Simulation summary

## LiHoSe₂ (R3̄m)
PBEsol results
largest local spin magnetic moment μ_spin: 3.787 Bohr magnetons

## Cs₂RbMnO₄(100) (Imm2), film thickness 9.4 Å
r²SCAN+rVV10 results
largest local spin magnetic moment μ_spin: 1.541 Bohr magnetons

## Hf₂WIrO₈ (Cmmm)
AM05 results
remark: doubtful
largest local spin magnetic moment μ_spin: 0.123 Bohr magnetons

## Y₂V₂O₇ (C2/m)
PBEsol results
largest local spin magnetic moment μ_spin: 0.774 Bohr magnetons